{"compound": "bixbyite In2O3", "system": "Zn_In defect, indium site having 6 oxygen neighbours, mean distance 2.19 Å, excess of spin-up over spin-down worth 1 μB at charge 0 and 0 μB at charge -1, charge 0 relaxed to a metastable form", "method": "r2SCAN", "remark": "the same atoms are lower as another defect; such values missed their lab check", "effective phonon energy ħΩ in charge state 0, along the 0/-1 configuration coordinate [meV]": 32, "ΔE_rel at q = -1, initial geometry q = 0 [eV]": 0.50, "HR factor, q = -1, starting at the q = 0 geometry": 11, "effective phonon energy ħΩ in charge state -1, along the 0/-1 configuration coordinate [meV]": 37, "photoluminescence linewidth at 0 K for recombination of a conduction-band electron with the defect in charge state 0 [eV]": 0.39}
{"compound": "wurtzite GaN", "space_group": "P63mc", "system": "B on Ga's site next to Li on Ga's site, net spin 0 μB at charge 0 and 1 μB at charge -1", "method": "r2SCAN", "remark": "the same atoms are lower as another defect; the spin is unsure; one charge would lose its carrier to a band; one vibration describes it poorly; such values missed their lab check", "effective phonon energy ħΩ in charge state 0, along the 0/-1 configuration coordinate [meV]": 46, "effective phonon energy ħΩ in charge state -1, along the 0/-1 configuration coordinate [meV]": 52}
{"compound": "wurtzite AlN", "space_group": "P6_3mc, No. 186", "system": "O_i defect, total magnetization (μB): 1 for q = +1, 0 for q = 0", "method": "HSE06", "remark": "the same atoms are lower as another defect; such values missed their lab check", "effective phonon energy ħΩ in charge state +1, along the +1/0 configuration coordinate [meV]": 40, "ΔE_rel at q = 0, initial geometry q = +1 [eV]": 1.34, "HR factor, q = 0, starting at the q = +1 geometry": 24, "effective phonon energy ħΩ in charge state 0, along the +1/0 configuration coordinate [meV]": 52, "photoluminescence linewidth at 0 K for recombination of a conduction-band electron with the defect in charge state +1 [eV]": 0.47}
{"compound": "tetragonal GeO2", "system": "Pt_Ge defect, total magnetization (μB): 1 for q = +1, 0 for q = 0", "method": "r2SCAN", "remark": "such values missed their lab check", "effective phonon energy ħΩ in charge state +1, along the +1/0 configuration coordinate [meV]": 58, "ΔE_rel at q = 0, initial geometry q = +1 [eV]": 0.60, "HR factor, q = 0, starting at the q = +1 geometry": 7.8, "effective phonon energy ħΩ in charge state 0, along the +1/0 configuration coordinate [meV]": 66, "photoluminescence linewidth at 0 K for recombination of a conduction-band electron with the defect in charge state +1 [eV]": 0.53}
{"compound": "InGaZnO4", "space_group": "P2/m", "system": "Mg on Zn's site next to Zn on Ga's site, with its cations ordered, net spin 1 μB at charge 0 and 0 μB at charge -1", "method": "r2SCAN", "remark": "such values missed their lab check", "effective phonon energy ħΩ in charge state 0, along the 0/-1 configuration coordinate [meV]": 27, "ΔE_rel at q = -1, initial geometry q = 0 [eV]": 0.42, "HR factor, q = -1, starting at the q = 0 geometry": 8.6, "effective phonon energy ħΩ in charge state -1, along the 0/-1 configuration coordinate [meV]": 33, "photoluminescence linewidth at 0 K for recombination of a conduction-band electron with the defect in charge state 0 [eV]": 0.37}
{"compound": "monoclinic ZrO2", "space_group": "P21/c", "system": "La on Zr's site, net spin 2 μB at charge +1 and 1 μB at charge 0", "method": "r2SCAN", "remark": "the same atoms are lower as another defect; one charge would lose its carrier to a band; such values missed their lab check", "effective phonon energy ħΩ in charge state +1, along the +1/0 configuration coordinate [meV]": 25, "ΔE_rel at q = 0, initial geometry q = +1 [eV]": 0.96, "HR factor, q = 0, starting at the q = +1 geometry": 22, "effective phonon energy ħΩ in charge state 0, along the +1/0 configuration coordinate [meV]": 37, "photoluminescence linewidth at 0 K for recombination of a conduction-band electron with the defect in charge state +1 [eV]": 0.48}
{"compound": "hexagonal La2O3", "system": "C_La defect, total magnetic moment 3 μB for q = +4 and 2 μB for q = +3, metastable configuration at q = +3", "method": "r2SCAN", "remark": "it has rearranged away from the named sites; the same atoms are lower as another defect; the spin is unsure; one charge would lose its carrier to a band; such values missed their lab check", "effective phonon energy ħΩ in charge state +4, along the +4/+3 configuration coordinate [meV]": 15, "ΔE_rel at q = +3, initial geometry q = +4 [eV]": 0.57, "HR factor, q = +3, starting at the q = +4 geometry": 17, "effective phonon energy ħΩ in charge state +3, along the +4/+3 configuration coordinate [meV]": 22, "photoluminescence linewidth at 0 K for recombination of a conduction-band electron with the defect in charge state +4 [eV]": 0.37}
{"compound": "diamond cubic Si", "system": "C_Si–In_Si complex, total magnetization (μB): 1 for q = 0, 0 for q = -1", "method": "HISS", "remark": "such values missed their lab check", "effective phonon energy ħΩ in charge state 0, along the 0/-1 configuration coordinate [meV]": 24, "ΔE_rel at q = -1, initial geometry q = 0 [eV]": 0.19, "HR factor, q = -1, starting at the q = 0 geometry": 6.2, "effective phonon energy ħΩ in charge state -1, along the 0/-1 configuration coordinate [meV]": 30, "photoluminescence linewidth at 0 K for recombination of a conduction-band electron with the defect in charge state 0 [eV]": 0.18}
{"compound": "monoclinic HfO2", "space_group": "P2_1/c, No. 14", "system": "W_Hf–Va_Hf complex, total magnetic moment 1 μB for q = +1 and 0 μB for q = 0, metastable configuration at q = 0", "method": "r2SCAN", "remark": "one charge is never the lowest (negative U); such values missed their lab check", "effective phonon energy ħΩ in charge state +1, along the +1/0 configuration coordinate [meV]": 22, "ΔE_rel at q = 0, initial geometry q = +1 [eV]": 1.45, "HR factor, q = 0, starting at the q = +1 geometry": 49, "effective phonon energy ħΩ in charge state 0, along the +1/0 configuration coordinate [meV]": 26, "photoluminescence linewidth at 0 K for recombination of a conduction-band electron with the defect in charge state +1 [eV]": 0.50}
{"compound": "cubic Y2O3", "space_group": "Ia-3", "system": "Al on Y's site, on the Y site with 6 O neighbours at a mean 2.28 Å, net spin 2 μB at charge +2 and 1 μB at charge +1", "method": "r2SCAN", "remark": "one charge would lose its carrier to a band; such values missed their lab check", "effective phonon energy ħΩ in charge state +2, along the +2/+1 configuration coordinate [meV]": 28, "ΔE_rel at q = +1, initial geometry q = +2 [eV]": 0.72, "HR factor, q = +1, starting at the q = +2 geometry": 17, "effective phonon energy ħΩ in charge state +1, along the +2/+1 configuration coordinate [meV]": 33, "photoluminescence linewidth at 0 K for recombination of a conduction-band electron with the defect in charge state +2 [eV]": 0.41}
{"compound": "ZB GaAs", "system": "Mg_Ga–H_i complex, total magnetic moment 1 μB for q = -1 and 0 μB for q = -2, metastable configuration at q = -1", "method": "HISS", "remark": "one charge is never the lowest (negative U); the pair isn't bound at some charges; such values missed their lab check", "effective phonon energy ħΩ in charge state -1, along the -1/-2 configuration coordinate [meV]": 12, "ΔE_rel at q = -2, initial geometry q = -1 [eV]": 0.37, "HR factor, q = -2, starting at the q = -1 geometry": 23, "effective phonon energy ħΩ in charge state -2, along the -1/-2 configuration coordinate [meV]": 15, "photoluminescence linewidth at 0 K for recombination of a conduction-band electron with the defect in charge state -1 [eV]": 0.19}
{"compound": "β-Si3N4", "space_group": "P6_3/m, No. 176", "system": "Al_Si–Va_N complex, 3-fold Si-coordinated N site, mean distance 1.73 Å, total magnetic moment 1 μB for q = +1 and 0 μB for q = 0", "method": "HSE06", "remark": "one charge is never the lowest (negative U); such values missed their lab check", "effective phonon energy ħΩ in charge state +1, along the +1/0 configuration coordinate [meV]": 32, "ΔE_rel at q = 0, initial geometry q = +1 [eV]": 1.66, "HR factor, q = 0, starting at the q = +1 geometry": 36, "effective phonon energy ħΩ in charge state 0, along the +1/0 configuration coordinate [meV]": 42, "photoluminescence linewidth at 0 K for recombination of a conduction-band electron with the defect in charge state +1 [eV]": 0.66}
{"compound": "anatase (TiO2)", "system": "Ge_Ti defect, total magnetization (μB): 1 for q = +1, 0 for q = 0", "method": "HSE06", "remark": "such values missed their lab check", "effective phonon energy ħΩ in charge state +1, along the +1/0 configuration coordinate [meV]": 39, "ΔE_rel at q = 0, initial geometry q = +1 [eV]": 1.49, "HR factor, q = 0, starting at the q = +1 geometry": 29, "effective phonon energy ħΩ in charge state 0, along the +1/0 configuration coordinate [meV]": 46, "photoluminescence linewidth at 0 K for recombination of a conduction-band electron with the defect in charge state +1 [eV]": 0.65}
{"compound": "ordered Hf0.5Zr0.5O2", "space_group": "Pc, No. 7", "system": "Fe_Hf defect, total magnetization (μB): 6 for q = 0, 5 for q = -1", "method": "r2SCAN", "remark": "the same atoms are lower as another defect; the spin is unsure; such values missed their lab check", "effective phonon energy ħΩ in charge state 0, along the 0/-1 configuration coordinate [meV]": 27, "ΔE_rel at q = -1, initial geometry q = 0 [eV]": 1.01, "HR factor, q = -1, starting at the q = 0 geometry": 25, "effective phonon energy ħΩ in charge state -1, along the 0/-1 configuration coordinate [meV]": 34, "photoluminescence linewidth at 0 K for recombination of a conduction-band electron with the defect in charge state 0 [eV]": 0.53}
{"compound": "copper oxide Cu2O", "space_group": "Pn-3m, No. 224", "system": "Va_Cu defect, total magnetic moment 1 μB for q = 0 and 0 μB for q = -1, metastable configuration at q = 0", "method": "DD-r²SCAN", "remark": "such values missed their lab check", "effective phonon energy ħΩ in charge state 0, along the 0/-1 configuration coordinate [meV]": 10, "ΔE_rel at q = -1, initial geometry q = 0 [eV]": 0.07, "HR factor, q = -1, starting at the q = 0 geometry": 3.4, "effective phonon energy ħΩ in charge state -1, along the 0/-1 configuration coordinate [meV]": 11, "photoluminescence linewidth at 0 K for recombination of a conduction-band electron with the defect in charge state 0 [eV]": 0.13}
{"compound": "beta-Ga2O3", "space_group": "C2/m", "system": "Zn on Ga's site next to interstitial H, on the Ga site with 4 O neighbours at a mean 1.84 Å, net spin 1 μB at charge +1 and 0 μB at charge 0", "method": "r2SCAN", "remark": "such values missed their lab check", "effective phonon energy ħΩ in charge state +1, along the +1/0 configuration coordinate [meV]": 27, "ΔE_rel at q = 0, initial geometry q = +1 [eV]": 0.87, "HR factor, q = 0, starting at the q = +1 geometry": 18, "effective phonon energy ħΩ in charge state 0, along the +1/0 configuration coordinate [meV]": 40, "photoluminescence linewidth at 0 K for recombination of a conduction-band electron with the defect in charge state +1 [eV]": 0.57}